First-principles data

| compound | symmetry | case | functional | average outward displacement of the defect's nearest neighbors [Å] | displacement d_max of the most displaced host atom [Å] |
|---|---|---|---|---|---|
| rhombohedral PbCdSeTe | #160 | Vac_Cd (q = 0) defect, 28-atom cell | DFT (r2SCAN) | 0.127 | 0.227 |
| trigonal GeSb4Te4 | #164 | Sb_Ge (q = 0) defect, 36-atom cell | DFT (PBE) | 0.076 | 0.103 |
| rhombohedral GeSi3 | #166 | Vac_Si (q = 0) defect (next to 4 Si), 32-atom cell | DFT (PBE) | -0.097 | 0.451 |
| monoclinic Mg2Zn3S5 | #8 | Vac_S (q = 0) defect (site 1 of 5), 30-atom cell | DFT (PBE) | -0.185 | 0.535 |
| trigonal Zr4S2Se3Te3 | #156 | Vac_Se (q = 0) defect (site 3 of 3), 48-atom cell | r2SCAN+rVV10 | 0.292 | 0.700 |
| trigonal CdZn3O4 | #156 | Vac_Cd (q = 0) defect, 32-atom cell | DFT (PBEsol) | 0.033 | 0.185 |
| triclinic Sb6Se4Te5 | #1 | Se_Te (q = 0) defect (site 5 of 5), 30-atom cell | PBE+D3(BJ) | -0.086 | 0.116 |
| rhombohedral ZrTaSi2 | #166 | Vac_Si (q = 0) defect, 28-atom cell | DFT (r2SCAN) | 0.059 | 0.086 |